First-principles data

Compound; System; Functional; Remark; d_min(O_ads···Cu_surf), nonbonded [Å]
W(CO)6 adsorption complex on clean Cu(100); molecular adsorption, coverage 0.99 nm⁻²; r²SCAN+rVV10; at best metastable, as a reacted form is lower in r2SCAN+rVV10; 2.92